r2SCAN meta-GGA predicts that AlZn2Au4Cu (No. 166) has a mean Bader basin volume V_Bader of Cu of 11.6 Å3, a mean Bader basin volume V_Bader of Au of 20.8 Å3, a mean Bader basin volume V_Bader of Zn of 11.1 Å3 and a mean Bader basin volume V_Bader of Al of 6.5 Å3.

r2SCAN meta-GGA gives Zn6Au6Y (No. 191) a mean Bader basin volume V_Bader of Y of 14.4 Å3, a mean Bader basin volume V_Bader of Au of 21.8 Å3 and a mean Bader basin volume V_Bader of Zn of 11.9 Å3.

r2SCAN meta-GGA predicts that Ir6WNb (No. 123) has a mean Bader basin volume V_Bader of Nb of 11.1 Å3, a mean Bader basin volume V_Bader of W of 12.0 Å3 and a mean Bader basin volume V_Bader of Ir of 15.7 Å3.

r2SCAN meta-GGA gives PtRhTaTi (No. 119) a mean Bader basin volume V_Bader of Ti of 9.5 Å3, a mean Bader basin volume V_Bader of Ta of 13.8 Å3, a mean Bader basin volume V_Bader of Rh of 18.0 Å3 and a mean Bader basin volume V_Bader of Pt of 20.7 Å3.

r²SCAN+rVV10 predicts that BaSrCdBiSb (Cmc21) has a mean Bader basin volume V_Bader of Ba of 29.7 Å3, a mean Bader basin volume V_Bader of Sr of 23.6 Å3, a mean Bader basin volume V_Bader of Cd of 26.6 Å3, a mean Bader basin volume V_Bader of Bi of 50.0 Å3 and a mean Bader basin volume V_Bader of Sb of 53.7 Å3.

r2SCAN meta-GGA gives Ni6MgSc12 (No. 204) a mean Bader basin volume V_Bader of Sc of 15.2 Å3, a mean Bader basin volume V_Bader of Mg of 34.7 Å3 and a mean Bader basin volume V_Bader of Ni of 24.9 Å3.

r²SCAN+U predicts that FeCo2F8 (No. 42) has a mean Bader basin volume V_Bader of Co of 8.2 Å3, a mean Bader basin volume V_Bader of Fe of 7.4 Å3 and a mean Bader basin volume V_Bader of F of 12.0 Å3.

r²SCAN+rVV10 gives Dy2SmK3S6 (No. 12) a mean Bader basin volume V_Bader of K of 20.7 Å3, a mean Bader basin volume V_Bader of Sm of 17.7 Å3, a mean Bader basin volume V_Bader of Dy of 15.8 Å3 and a mean Bader basin volume V_Bader of S of 33.0 Å3.

r2SCAN meta-GGA gives Cu2CeGe2 (No. 139) a mean Bader basin volume V_Bader of Ce of 20.6 Å3, a mean Bader basin volume V_Bader of Cu of 14.2 Å3 and a mean Bader basin volume V_Bader of Ge of 19.4 Å3.

r2SCAN meta-GGA predicts that MnTaB3 (No. 63) has a mean Bader basin volume V_Bader of Ta of 10.9 Å3, a mean Bader basin volume V_Bader of Mn of 9.4 Å3 and a mean Bader basin volume V_Bader of B of 8.1 Å3.

r2SCAN meta-GGA predicts that AmBiSr2O6 (No. 14) has a mean Bader basin volume V_Bader of Sr of 17.1 Å3, a mean Bader basin volume V_Bader of Bi of 16.9 Å3, a mean Bader basin volume V_Bader of Am of 14.7 Å3 and a mean Bader basin volume V_Bader of O of 15.1 Å3.

r²SCAN+rVV10 gives Bi2Y4AsS (No. 10) a mean Bader basin volume V_Bader of Y of 16.5 Å3, a mean Bader basin volume V_Bader of Bi of 41.4 Å3, a mean Bader basin volume V_Bader of As of 34.7 Å3 and a mean Bader basin volume V_Bader of S of 30.5 Å3.